Crystal & Symmetry & Functional & Result \\
\hline
double perovskite Ca$_2$CrReO$_6$ & - & HSE06 & max. abs. magnetic moment per Cr atom (within atomic spheres) 2.36 Bohr magnetons; max. abs. magnetic moment per Re atom (within atomic spheres) 0.89 Bohr magnetons \\
TlRu$_2$O$_8$ & C2/m, no. 12 & HSE06 & max. abs. magnetic moment per Ru atom (within atomic spheres) 0.21 Bohr magnetons \\
Ra$_2$NiTe$_3$O$_{12}$ & R$\bar{3}$m, no. 166 & HSE06 & max. abs. magnetic moment per Ni atom (within atomic spheres) 1.73 Bohr magnetons \\
Na2MnF4 & Pbam & HSE06 & max. abs. magnetic moment per Mn atom (within atomic spheres) 4.24 Bohr magnetons \\
K$_2$FeIrO$_6$ & Fm$\bar{3}$m, no. 225 & HSE06 & max. abs. magnetic moment per Fe atom (within atomic spheres) 3.97 Bohr magnetons; max. abs. magnetic moment per Ir atom (within atomic spheres) 0.72 Bohr magnetons; max. abs. magnetic moment per O atom (within atomic spheres) 0.24 Bohr magnetons \\
CsCu$_2$NiBr$_8$ & C2/m, no. 12 & HSE06 & max. abs. magnetic moment per Ni atom (within atomic spheres) 1.56 Bohr magnetons; max. abs. magnetic moment per Cu atom (within atomic spheres) 0.59 Bohr magnetons; max. abs. magnetic moment per Br atom (within atomic spheres) 0.14 Bohr magnetons \\
ScCoAs$_2$ & P4/nmm, no. 129 & HSE06 & max. abs. magnetic moment per Co atom (within atomic spheres) 1.07 Bohr magnetons \\
HfV$_2$MoO$_6$ & R3, no. 146 & HSE06 & max. abs. magnetic moment per V atom (within atomic spheres) 2.11 Bohr magnetons; max. abs. magnetic moment per Mo atom (within atomic spheres) 1.67 Bohr magnetons \\
Sc$_3$IBr$_7$ & Cm, no. 8 & HSE06 & max. abs. magnetic moment per Sc atom (within atomic spheres) 0.23 Bohr magnetons \\
RbMnPaO5 & Cc & HSE06 & max. abs. magnetic moment per Mn atom (within atomic spheres) 2.40 Bohr magnetons \\
PdSbO$_4$ & Pnc2, no. 30 & HSE06 & max. abs. magnetic moment per Pd atom (within atomic spheres) 0.60 Bohr magnetons \\
12R-Cs$_2$NaCrF$_6$ & - & HSE06 & max. abs. magnetic moment per Cr atom (within atomic spheres) 2.44 Bohr magnetons \\
KVSbI$_6$ & P312, no. 149 & HSE06 & max. abs. magnetic moment per V atom (within atomic spheres) 2.69 Bohr magnetons \\
TaNb(PO$_4$)$_3$ & R3c, no. 161 & HSE06 & max. abs. magnetic moment per Nb atom (within atomic spheres) 0.49 Bohr magnetons \\
Na$_2$AlOsO$_6$ & Fm$\bar{3}$m, no. 225 & HSE06 & max. abs. magnetic moment per Os atom (within atomic spheres) 0.41 Bohr magnetons \\
CsHfCl14 & P1 & HSE06 & max. abs. magnetic moment per Cl atom (within atomic spheres) 0.47 Bohr magnetons \\